DFT results

Within GGA-PBEsol, BaSnGe3O9 (P-6c2, No. 188) (+3.6% biaxial strain in the (10-10) plane) is found to have a directional harmonic mean hole mass ⟨1/mh*⟩⁻¹ of 2.857 m₀, a strain energy per atom of 19.27 meV per atom and an average in-plane normal stress (+ tensile, − compressive) of 5.704 GPa.

Sr2TiGeO6 (Fm-3m) was studied in GGA-PBEsol (remark: doubtful), where its directional harmonic mean hole mass ⟨1/mh*⟩⁻¹ equals 1.054 m₀.

Within GGA-PBE, monoclinic HfO2 (P21/c) (-1.5% biaxial strain in the (010) plane) (remark: doubtful) is found to have a directional harmonic mean hole mass ⟨1/mh*⟩⁻¹ of 3.425 m₀ and a strain energy per atom of 4.504 meV per atom.

ordered Cd0.75Zn0.25Se0.25Te0.75 (R3m, No. 160) (at 0.5 GPa) was studied in LDA, where its directional harmonic mean hole mass ⟨1/mh*⟩⁻¹ equals 0.152 m₀.